{"compound": "Mn₂GeI₆", "space_group": "P-31m, #162", "method": "rev-vdW-DF2", "elastic constant C44 [GPa]": 6.26, "highest spin moment of any atom [Bohr magnetons]": 4.322, "MAE (positive for easy axis) [meV atom⁻¹]": 0.011, "MCA energy density (+ easy axis, − easy plane) [MJ/m³]": 0.050, "M_orb for the most magnetic atomic species [Bohr magnetons]": 0.029, "isotropic Poisson ratio (VRH)": 0.267}
{"compound": "GaSc₂YC", "space_group": "P4/mmm, #123", "system": "keeping the YSc₂AlC lattice", "method": "MACE-MPA-0 (machine-learned potential)", "elastic constant C44 [GPa]": 63.11, "isotropic Poisson ratio (VRH)": 0.189, "longitudinal sound velocity v_l (polycrystalline) [km s⁻¹]": 6.486, "transverse sound velocity v_t of the polycrystalline aggregate [km s⁻¹]": 4.017, "Debye temperature from elastic constants [K]": 488.1}
{"compound": "Ni₆TiGe", "space_group": "P4/mmm, #123", "method": "PET-OMat-S (machine-learned potential)", "elastic constant C44 [GPa]": 115.2, "isotropic Poisson ratio (VRH)": 0.297, "longitudinal sound velocity v_l (polycrystalline) [km s⁻¹]": 6.034, "transverse sound velocity v_t of the polycrystalline aggregate [km s⁻¹]": 3.240, "Debye temperature from elastic constants [K]": 477.0}
{"compound": "PbSrTe₂", "space_group": "P4/mmm, #123", "method": "PET-OMAD-S (machine-learned potential)", "elastic constant C44 [GPa]": 10.08, "isotropic Poisson ratio (VRH)": 0.279, "longitudinal sound velocity v_l (polycrystalline) [km s⁻¹]": 3.121, "transverse sound velocity v_t of the polycrystalline aggregate [km s⁻¹]": 1.729, "Debye temperature from elastic constants [K]": 175.5}
{"compound": "Co₆RhRu₃", "space_group": "P3m1, #156", "method": "MACE-MPA-0 (machine-learned potential)", "elastic constant C44 [GPa]": 95.68, "isotropic Poisson ratio (VRH)": 0.279, "longitudinal sound velocity v_l (polycrystalline) [km s⁻¹]": 6.104, "transverse sound velocity v_t of the polycrystalline aggregate [km s⁻¹]": 3.378, "Debye temperature from elastic constants [K]": 485.0}
{"compound": "Ga₂Ir₂Ge", "space_group": "P-3m1, #164", "method": "MACE-MPA-0 (machine-learned potential)", "remark": "doubtful: it relaxed to a cell whose proportions differ from the given one's by over 8%", "elastic constant C44 [GPa]": 58.53, "isotropic Poisson ratio (VRH)": 0.363, "longitudinal sound velocity v_l (polycrystalline) [km s⁻¹]": 4.465, "transverse sound velocity v_t of the polycrystalline aggregate [km s⁻¹]": 2.072, "Debye temperature from elastic constants [K]": 273.8}
{"compound": "AlPt₂Ti", "space_group": "P4/mmm, #123", "method": "EAM (force field)", "remark": "doubtful: it relaxed to a cell whose proportions differ from the given one's by over 8%", "elastic constant C44 [GPa]": 60.75, "isotropic Poisson ratio (VRH)": 0.381, "longitudinal sound velocity v_l (polycrystalline) [km s⁻¹]": 4.421, "transverse sound velocity v_t of the polycrystalline aggregate [km s⁻¹]": 1.937, "Debye temperature from elastic constants [K]": 260.8}
{"compound": "RhIrZrMg", "space_group": "P-42m, #111", "method": "MACE-MPA-0 (machine-learned potential)", "elastic constant C44 [GPa]": 73.23, "isotropic Poisson ratio (VRH)": 0.342, "longitudinal sound velocity v_l (polycrystalline) [km s⁻¹]": 4.637, "transverse sound velocity v_t of the polycrystalline aggregate [km s⁻¹]": 2.274, "Debye temperature from elastic constants [K]": 298.6}
{"compound": "Hg2Zn4S3Se3", "space_group": "P3m1", "method": "Stillinger-Weber (force field)", "elastic constant C44 [GPa]": 25.30, "isotropic Poisson ratio (VRH)": 0.330, "longitudinal sound velocity v_l (polycrystalline) [km s⁻¹]": 4.302, "transverse sound velocity v_t of the polycrystalline aggregate [km s⁻¹]": 2.168, "Debye temperature from elastic constants [K]": 254.4}
{"compound": "WLi₄O₅", "space_group": "I4, #79", "method": "SevenNet-l3i5 (machine-learned potential)", "elastic constant C44 [GPa]": 76.48, "isotropic Poisson ratio (VRH)": 0.205, "longitudinal sound velocity v_l (polycrystalline) [km s⁻¹]": 5.068, "transverse sound velocity v_t of the polycrystalline aggregate [km s⁻¹]": 3.087, "Debye temperature from elastic constants [K]": 482.9}
{"compound": "Al₇Ta₆", "space_group": "R-3m, #166", "method": "EAM (force field)", "elastic constant C44 [GPa]": 31.33, "isotropic Poisson ratio (VRH)": 0.377, "longitudinal sound velocity v_l (polycrystalline) [km s⁻¹]": 4.287, "transverse sound velocity v_t of the polycrystalline aggregate [km s⁻¹]": 1.904, "Debye temperature from elastic constants [K]": 246.3}
{"compound": "Pd₄Co₄Mn", "space_group": "I4/mmm, #139", "method": "MACE-MPA-0 (machine-learned potential)", "elastic constant C44 [GPa]": 95.45, "isotropic Poisson ratio (VRH)": 0.312, "longitudinal sound velocity v_l (polycrystalline) [km s⁻¹]": 5.161, "transverse sound velocity v_t of the polycrystalline aggregate [km s⁻¹]": 2.696, "Debye temperature from elastic constants [K]": 376.9}
{"compound": "Li3Mg", "space_group": "Fm-3m", "system": "on the lattice of Li3Tl", "method": "WC", "elastic constant C44 [GPa]": 19.43, "isotropic Poisson ratio (VRH)": 0.370}
{"compound": "AlW₂NbC₂", "space_group": "P6₃/mmc, #194", "method": "SevenNet-l3i5 (machine-learned potential)", "elastic constant C44 [GPa]": 92.25, "isotropic Poisson ratio (VRH)": 0.356, "longitudinal sound velocity v_l (polycrystalline) [km s⁻¹]": 5.526, "transverse sound velocity v_t of the polycrystalline aggregate [km s⁻¹]": 2.611, "Debye temperature from elastic constants [K]": 373.5}
{"compound": "RuAgP", "space_group": "F-43m", "method": "PBEsol", "elastic constant C44 [GPa]": 40.14, "isotropic Poisson ratio (VRH)": 0.383, "longitudinal sound velocity v_l (polycrystalline) [km s⁻¹]": 5.322, "transverse sound velocity v_t of the polycrystalline aggregate [km s⁻¹]": 2.321, "Debye temperature from elastic constants [K]": 315.7}
{"compound": "AlAgPdHf", "space_group": "F-43m, #216", "method": "HSE06", "elastic constant C44 [GPa]": 56.71, "isotropic Poisson ratio (VRH)": 0.402}